When atomic F adsorbed on Al/Rh-terminated RhAl(110) precovered with 6.9 Al(CH$_3$) per nm² (in-plane cell area 1.01 nm²) is calculated with rev-vdW-DF2 (remark: the surface itself rearranges; the layer rearranges into a higher form than its reference, and a lower one may exist), the shortest bond from adsorbate F to surface Al is 1.72 Å.